DFT results

La4SnSe3 in I4/mmm
functional: DFT (r2SCAN)
formation enthalpy: -1.96 eV per atom

Co$_{4}$AuSn$_{5}$ in P4/mmm
functional: DFT (LDA)
remark: doubtful: it includes the strain energy of another functional's geometry
formation enthalpy: 0.08 eV per atom

HfMnC in P$\bar{6}$2m
functional: DFT (r2SCAN)
formation enthalpy: -0.33 eV per atom

Hf$_{3}$WCo$_{2}$Ge$_{3}$ in Amm2
functional: SevenNet-l3i5 (machine-learned potential)
formation enthalpy: -0.61 eV per atom

Nb$_{7}$Ru in Im$\bar{3}$m
functional: rMS-RPBEl
formation enthalpy: -0.13 eV per atom

TaRh$_{3}$B in Pm$\bar{3}$m
functional: PET-MAD-S 1.6 (machine-learned potential)
formation enthalpy: -0.37 eV per atom

Sn2BAs in Cmcm
functional: PET-OMAD-S (machine-learned potential)
formation enthalpy: 0.26 eV per atom

LaSnSbO6 in #162
functional: TM
formation enthalpy: -2.28 eV per atom

Fe$_{2}$MnB$_{2}$ in P4/mbm
functional: DFT (r2SCAN)
remark: doubtful
formation enthalpy: -0.27 eV per atom

Lu$_{3}$NiGa$_{2}$In$_{3}$ in P$\bar{6}$2m
functional: PET-OMat-S (machine-learned potential)
formation enthalpy: -0.53 eV per atom

MgHg$_{4}$Zn$_{2}$Se$_{7}$ in Imm2
functional: SG4
formation enthalpy: -0.43 eV per atom

Cs$_{4}$CrSe$_{4}$ in I$\bar{4}$2m
functional: MS2
remark: doubtful: it includes the strain energy of another functional's geometry
formation enthalpy: -1.07 eV per atom

BaZrS$_{4}$ in C2/c
functional: DFT (r2SCAN)
formation enthalpy: -1.65 eV per atom

Mg$_{2}$LuSbO$_{6}$ in R3
functional: LAK
remark: doubtful: the cell isn't fully relaxed
formation enthalpy: -2.85 eV per atom

Y$_{3}$PdAg$_{2}$ in P4/mmm
functional: MACE-MPA-0 (machine-learned potential)
formation enthalpy: -0.53 eV per atom

GeS2 in P41212
functional: PBEsol+D3(BJ)
remark: doubtful: it includes the strain energy of another functional's geometry
formation enthalpy: -0.37 eV per atom
observed: GeS2 (phase not stated): formation enthalpy = -125.4 kJ/mol (298 K)

PdGeS$_{3}$ in C2/m
functional: r²SCAN+rVV10
formation enthalpy: -0.49 eV per atom

Ti2MnFeIr2Al2 in P-4m2
functional: hybrid DFT (HSE06)
formation enthalpy: -0.65 eV per atom

V$_{2}$Pt$_{2}$S$_{6}$TeSe in P1, FM spin arrangement
functional: rMS-RPBEl
remark: doubtful: it includes the strain energy of another functional's geometry
formation enthalpy: -0.46 eV per atom

Nb$_{7}$C$_{2}$N$_{5}$ in Immm, Immm ordered phase, 48% dissimilar pairs
functional: DFT (r2SCAN)
formation enthalpy: -1.05 eV per atom

NbRu5C4 in P4/mmm
functional: DFT-PBEsol
formation enthalpy: 0.71 eV per atom

Hf$_{3}$SnSe$_{7}$Te in P3m1
functional: TM
remark: doubtful: it includes the strain energy of another functional's geometry
formation enthalpy: -1.09 eV per atom

CsRb$_{3}$Cd$_{4}$O$_{2}$S$_{4}$ in P1
functional: SevenNet-l3i5 (machine-learned potential)
formation enthalpy: -0.99 eV per atom

C20H13Br2Sb in P-1
functional: r²SCAN+D3(BJ)
formation enthalpy: 0.02 eV per atom

PdNiSn$_{2}$ in P4mm
functional: SevenNet-l3i5 (machine-learned potential)
formation enthalpy: -0.20 eV per atom

Ba$_{2}$SiGeTe$_{6}$ in P$\bar{1}$, P$\bar{1}$ ordered phase, 100% dissimilar pairs
functional: SevenNet-l3i5 (machine-learned potential)
formation enthalpy: -0.76 eV per atom

Tl$_{2}$TaSBr$_{5}$ in I4mm
functional: PET-OMAD-S (machine-learned potential)
formation enthalpy: -0.95 eV per atom

CuGe$_{2}$SeTe$_{2}$ in Imm2
functional: DFT (LDA)
remark: doubtful: it includes the strain energy of another functional's geometry
formation enthalpy: 0.01 eV per atom

Ga$_{7}$Bi$_{2}$ in P$\bar{3}$1m
functional: hybrid DFT (HSE06)
remark: doubtful: it includes the strain energy of another functional's geometry
formation enthalpy: 0.15 eV per atom

Co2Cu3Al3 in Pmmm
functional: DFT (LDA)
remark: doubtful: it includes the strain energy of another functional's geometry
formation enthalpy: -0.25 eV per atom

AuAgC4P4 in P2/c
functional: DFT (r2SCAN)
remark: doubtful: it includes the strain energy of another functional's geometry
formation enthalpy: 1.25 eV per atom

TiBi in Pm$\bar{3}$m
functional: LAK
remark: doubtful: it includes the strain energy of another functional's geometry
formation enthalpy: 0.32 eV per atom